DFT results

When Ba2CaB2O6 [C2/m] (-2% biaxial strain in the (001) plane) is calculated with GGA-PBEsol, the d_max from O to its first coordination shell is 1.389 Å and the relative change in the (001) interplanar spacing is 2.389 %.
We ran GGA-PBEsol on VTiO4 [#11] (uniaxial strain ∥ [010]: -1%) and found that its d_max from O to its first coordination shell is 1.987 Å and its mean transverse normal strain is 0.177 %.
When ordered Sn0.5Si0.5O2 [#65] (ε_biax = -1% in the (010) plane) is calculated with GGA-PBEsol, the d_max from O to its first coordination shell is 2.287 Å and the relative change in the (010) interplanar spacing is 0.233 %.
We ran GGA-PBEsol on ZrHfSr2O6 [#25] (at 9 GPa) and found that its d_max from O to its first coordination shell is 2.076 Å and its ΔV/V_0 is -4.908 %.
When monoclinic sodium hydroxide [#11] (uniaxial strain ∥ [001]: -1.6%) is calculated with GGA-PBE, the d_max from O to its first coordination shell is 0.973 Å.
We ran r²SCAN on InP3O9 (indium metaphosphate) [#9] (ε_biax = -1% in the (001) plane) and found that its d_max from O to its first coordination shell is 1.593 Å and its relative change in the (001) interplanar spacing is 0.706 %.
When monoclinic GaAlO3 [C2/m] (+0.8% uniaxial strain along [100]) is calculated with GGA-PBEsol, the d_max from O to its first coordination shell is 2.064 Å and the mean transverse normal strain is -0.230 %.
When NaLaTi2O6 (sodium lanthanum titanate) [#25] (at 10 GPa) is calculated with LDA, the d_max from O to its first coordination shell is 1.983 Å and the ΔV/V_0 is -4.306 %.
We ran GGA-PBEsol on TaLaBa2O6 [#12] (ε_biax = -2% in the (001) plane) and found that its d_max from O to its first coordination shell is 2.003 Å and its relative change in the (001) interplanar spacing is 2.086 %.
When SnZrPb2O6 [#38] is calculated with GGA-PBEsol, the d_max from O to its first coordination shell is 2.187 Å.
We ran GGA-PBE on CrVLi2O4 [#12] (uniaxial strain ∥ [001]: +1.5%) and found that its d_max from O to its first coordination shell is 2.171 Å and its mean transverse normal strain is -0.286 %.
When VTi3O8 [#71] is calculated with GGA-PBE, the d_max from O to its first coordination shell is 2.007 Å.
We ran r²SCAN on Li2W2O7 (lithium ditungstate) [#2] (ε_biax = +1% in the (001) plane) and found that its d_max from O to its first coordination shell is 2.167 Å and its relative change in the (001) interplanar spacing is -0.785 %.
We ran GGA-PBE on ordered Ge0.75Si0.25O2 [#65] (ε_biax = +0.5% in the (100) plane) and found that its d_max from O to its first coordination shell is 1.963 Å and its relative change in the (100) interplanar spacing is -0.163 %.
We ran GGA-PBEsol on Zr2SrBaO6 [#38] (ε_biax = +3% in the (100) plane) and found that its d_max from O to its first coordination shell is 2.229 Å and its relative change in the (100) interplanar spacing is -1.700 %.
When CdPbS2O6 [#6] (ε_biax = -0.75% in the (001) plane) is calculated with GGA-PBEsol, the d_max from O to its first coordination shell is 1.552 Å and the relative change in the (001) interplanar spacing is 0.586 %.
We ran GGA-PBEsol on NbW2RuO8 [#65] (uniaxial strain ∥ [001]: +4.5%) and found that its d_max from O to its first coordination shell is 2.092 Å and its mean transverse normal strain is -1.405 %.
We ran GGA-PBEsol on W2MoO9 [Cmmm] (-3% biaxial strain in the (100) plane) and found that its d_max from O to its first coordination shell is 1.916 Å and its relative change in the (100) interplanar spacing is 1.001 %.
We ran GGA-PBEsol on monoclinic gallium oxide (uniaxial strain ∥ [010]: +3%) and found that its d_max from O to its first coordination shell is 2.119 Å and its mean transverse normal strain is -0.821 %.
We ran GGA-PBEsol on ScTaO4 (scandium tantalate) [#30] (uniaxial strain ∥ [001]: -0.8%) and found that its d_max from O to its first coordination shell is 2.142 Å and its mean transverse normal strain is 0.234 %.
When β-Li2TiO3 [C2/c] (+1% biaxial strain in the (100) plane) is calculated with GGA-PBE, the d_max from O to its first coordination shell is 2.267 Å and the relative change in the (100) interplanar spacing is -0.656 %.
We ran GGA-PBEsol on monoclinic WO3 [P21/c] (+2% biaxial strain in the (001) plane) and found that its d_max from O to its first coordination shell is 2.100 Å and its relative change in the (001) interplanar spacing is -2.430 %.
When TiSiN2O [#9] (at 4 GPa) is calculated with r²SCAN, the d_max from O to its first coordination shell is 1.814 Å and the ΔV/V_0 is -4.620 %.
We ran GGA-PBEsol on ZnSiO3 (zinc metasilicate) [#44] (ε_biax = +2.4% in the (100) plane) and found that its d_max from O to its first coordination shell is 2.041 Å and its relative change in the (100) interplanar spacing is -1.048 %.